r²SCAN+rVV10 run on perovskite SrTiO3 supercell of 8 formula units with 2 Ti replaced by Er and 1 O removed, stress-free P1 structure, lowest-energy arrangement identified (remark: not checked against measurements) finished: ECN of Ti = 5, maximum displacement d_max of Ti from its ideal site = 0.21 angstrom, average Er bond length = 2.181 angstrom, minimum Er bond distance d_min = 2.121 angstrom, ECN of Er = 5.9, maximum displacement d_max of Er from its ideal site = 0.14 angstrom
r²SCAN+rVV10 run on (111)-oriented BaTiO3/BaSnO3 perovskite superlattice, 3 + 1 cation layers per period, relaxed at zero stress, C2 (remark: not checked against measurements) finished: ECN of Ti = 5.7, maximum displacement d_max of Ti from its ideal site = 0.12 angstrom, average Sn bond length = 2.067 angstrom, minimum Sn bond distance d_min = 2.052 angstrom, ECN of Sn = 6, maximum displacement d_max of Sn from its ideal site = 0.05 angstrom
r²SCAN+rVV10 run on rocksalt-structured Al0.75Sc0.25N with 8.33% of its cation sites taken by Mg and 8.33% by Ti, no applied stress, one SQS realization with cell contents Al28Sc12Ti4Mg4N48 finished: effective coordination number (ECN) of Ti = 5.8, average bond length of Ti = 2.073 angstrom, effective coordination number (ECN) of N = 5.8, average bond length of N = 2.091 angstrom